Computed values

r²SCAN run on ScLuO3 (P-6m2) finished: calculated density = 5.585 g/cm^3, average distance from each atom to its closest neighbor = 2.154 Å, lattice parameter along the a axis = 5.651 Å, c-axis length = 2.880 Å, average Sc-site bond length (6 nearest neighbors) = 2.139 Å